Computed values

CeIrSn3 (I4mm); PBEsol+SOC; theoretical energy band gap: 0.00 eV
intermetallic HfPdPb (Pnma); r²SCAN; theoretical energy band gap: 0.00 eV